DFT results

Crystal & Symmetry & Method & Ca-projected mean phonon frequency [cm⁻¹] & Si-projected mean phonon frequency [cm⁻¹] \\
\hline
Ca$_{5}$Si$_{3}$ & #140 & DFT-r2SCAN & 157 & 212 \\